We ran DFT-r2SCAN on V5Ge2Si in I4/mcm, tetragonal and found that its crystallographic density Dx is 6.56 g/cc, its decomposition energy ΔEd (compound minus competing phases) is 99 meV per atom, its atomization energy per atom is 4.88 eV/atom and its Fermi-level density of states is 0.56 per eV per atom. We ran DFT-r2SCAN on RbFe3O5 in R32, rhombohedral and found that its crystallographic density Dx is 5.17 g/cc, its decomposition energy ΔEd (compound minus competing phases) is 44 meV per atom and its atomization energy per atom is 4.90 eV/atom. When Pt5C2O2Cl10 in P1, triclinic is calculated with r²SCAN+D4, the crystallographic density Dx is 5.31 g/cc and the decomposition energy ΔEd (compound minus competing phases) is 103 meV per atom. When Cu9O8 in P2/m, monoclinic is calculated with DFT-r2SCAN, the crystallographic density Dx is 5.57 g/cc, the atomization energy per atom is 4.04 eV/atom and the Fermi-level density of states is 0.101 per eV per atom. When Na3La3Mo20S46 in Pm is calculated with r²SCAN+rVV10, the crystallographic density Dx is 4.64 g/cc, the decomposition energy ΔEd (compound minus competing phases) is 38 meV per atom and the atomization energy per atom is 5.00 eV/atom. We ran DFT-PBE on CrTa3O6 in P6_322, hexagonal and found that its crystallographic density Dx is 9.91 g/cc, its decomposition energy ΔEd (compound minus competing phases) is 207 meV per atom and its atomization energy per atom is 6.92 eV/atom. We ran DFT-PBE on FeAu3Zn2 in P-3m1, trigonal and found that its crystallographic density Dx is 13.53 g/cc, its decomposition energy ΔEd (compound minus competing phases) is 84 meV per atom, its atomization energy per atom is 2.79 eV/atom and its Fermi-level density of states is 0.44 per eV per atom. When Na8Se3S in Pm-3m, cubic is calculated with DFT-r2SCAN, the crystallographic density Dx is 2.49 g/cc, the decomposition energy ΔEd (compound minus competing phases) is 3 meV per atom and the atomization energy per atom is 2.86 eV/atom. When Li2EuSe2 in P-3m1, trigonal is calculated with r²SCAN+rVV10, the crystallographic density Dx is 4.86 g/cc, the decomposition energy ΔEd (compound minus competing phases) is 20 meV per atom and the atomization energy per atom is 3.98 eV/atom. We ran DFT-PBE on Mg3Au2Ga4 in I4/mmm, tetragonal and found that its crystallographic density Dx is 7.32 g/cc, its decomposition energy ΔEd (compound minus competing phases) is 54 meV per atom, its atomization energy per atom is 2.62 eV/atom and its Fermi-level density of states is 0.33 per eV per atom. When wurtzite mercury telluride is calculated with DFT-r2SCAN, the crystallographic density Dx is 7.67 g/cc, the decomposition energy ΔEd (compound minus competing phases) is 7 meV per atom, the atomization energy per atom is 1.56 eV/atom and the Fermi-level density of states is 0.005 per eV per atom. Experiment gives HgTe (F-43m) a cohesive energy of 295 kJ/mol (heats of formation). Experiment gives HgTe (zincblende, F-43m) a density of 8.07 g/cm³. We ran DFT-r2SCAN on HfMoC2 in Pnma, orthorhombic and found that its crystallographic density Dx is 10.76 g/cc, its decomposition energy ΔEd (compound minus competing phases) is 142 meV per atom, its atomization energy per atom is 7.29 eV/atom and its Fermi-level density of states is 0.24 per eV per atom. When barium cuprate in Cmcm, orthorhombic is calculated with r²SCAN+rVV10, the crystallographic density Dx is 6.07 g/cc and the atomization energy per atom is 4.91 eV/atom. We ran r²SCAN+rVV10 on NaH2P3O6F6 in Pbcn and found that its crystallographic density Dx is 2.27 g/cc and its atomization energy per atom is 4.55 eV/atom. When Rb2AlNbO5 in P-6m2 is calculated with DFT-r2SCAN, the crystallographic density Dx is 4.30 g/cc, the decomposition energy ΔEd (compound minus competing phases) is 45 meV per atom and the atomization energy per atom is 5.57 eV/atom. When Ba3Ho4O9 in R32 is calculated with DFT-PBE, the crystallographic density Dx is 7.36 g/cc and the decomposition energy ΔEd (compound minus competing phases) is 11 meV per atom. When CuVO3 in R32 is calculated with DFT-PBE, the crystallographic density Dx is 1.05 g/cc and the atomization energy per atom is 5.39 eV/atom. When B2 cesium iodide is calculated with DFT-r2SCAN, the crystallographic density Dx is 4.40 g/cc and the atomization energy per atom is 2.75 eV/atom. Experimentally, it has a density of 4.537 g/cm³ (CsCl type, 300 K, X-ray) and a cohesive energy of 2.68 eV per atom. When Sc2NiAl3 in P6_3/mmc, hexagonal is calculated with DFT-r2SCAN, the crystallographic density Dx is 3.82 g/cc, the decomposition energy ΔEd (compound minus competing phases) is 11 meV per atom and the atomization energy per atom is 4.52 eV/atom. We ran r²SCAN+rVV10 on Rb2TeI6 in Fm-3m and found that its crystallographic density Dx is 4.54 g/cc, its decomposition energy ΔEd (compound minus competing phases) is 11 meV per atom and its atomization energy per atom is 2.31 eV/atom. When LiMn2CuP2 in P-4m2 is calculated with DFT-r2SCAN, the crystallographic density Dx is 4.43 g/cc and the atomization energy per atom is 3.67 eV/atom. We ran DFT-r2SCAN on SrSnN2 in R-3m, rhombohedral and found that its crystallographic density Dx is 6.74 g/cc and its atomization energy per atom is 4.07 eV/atom. When NiMn2F6 in C2/m, monoclinic is calculated with r²SCAN+U, the crystallographic density Dx is 4.51 g/cc and the decomposition energy ΔEd (compound minus competing phases) is 32 meV per atom. When iron(II) oxide in Cmcm, orthorhombic is calculated with r²SCAN+U, the crystallographic density Dx is 5.82 g/cc and the decomposition energy ΔEd (compound minus competing phases) is 94 meV per atom. Measurements on FeO (cubic, Fm-3m) find a density of 6 g/cm³ (298 K).